rutile TiO2 in P42/mnm, Cr on Ti's site, charge 0, spin 1, about C2 symmetry, nucleus: Ti with 6 O at 1.85 to 2.09 Å, 3.55 Å from the atom with the most spin, mean of 2 alike by HSE06 hybrid DFT (remark: not checked against measurements) -> ⁴⁷Ti QCC -22.7 MHz, electric field gradient asymmetry parameter 0.21